DFT results

Crystal, Symmetry, Case, Method, Remark, Result, measured
NiAs2O6, P-31m, -1% biaxial strain in the (0001) plane, MACE-MPA-0 (machine-learned potential), -, cell volume per atom 10.1 Å3/atom, -
W2MoSi6, C222, -, PET-OMAD-S (machine-learned potential), without LO-TO splitting, ω_max(Γ) 411 cm-1, -
TiTaSi4, F222, -, SCAN, doubtful: it includes the strain energy of another functional's geometry, enthalpy of formation -0.47 eV per atom, -
NaCl-type hafnium carbide, -, -1% biaxial strain in the (001) plane, PBE, without LO-TO splitting, ω_max(Γ) 455 cm-1, -
SrFe2PbO6, P4/mmm, at 8 GPa, r²SCAN, -, magnetization M 0.73 μB/atom, -
Tl3AlGa2S3Se3, Cm, -, r²SCAN+D3(BJ), -, average distance from the Tl site to its 4 nearest neighbors 2.654 Å, -
zirconium oxysulfide (ZrOS), I-4m2, -, PBEsol, doubtful: the gap is so narrow that the bands may be inverted, me* 0.17 m_e, -
V4C3Si, P63/mmc, -, PBEsol, -, "C33 425.9 GPa; C44 197.8 GPa; Poisson's ratio (Voigt–Reuss–Hill average) 0.242; speed of sound (longitudinal, polycrystalline) 9.179 km/s; aggregate shear-wave velocity VS 5.358 km/s; Debye temperature from elastic constants 823.9 K", -
SrCaHfTiO6, I-4, -, MACE-MPA-0 (machine-learned potential), -, cell volume per atom 12.7 Å3/atom, -
In2Ga2AsSb3, R3m, -, PBE, -, enthalpy of formation -0.13 eV per atom, -
CsCl-type MgAg, -, -, PBE, doubtful, average vF 12.61 10⁵ m/s, -
willemite-II silicon nitride, -, -, PBEsol, -, ⟨ε∞⟩ 4.762, Si3N4 (amorphous): electronic permittivity 3.8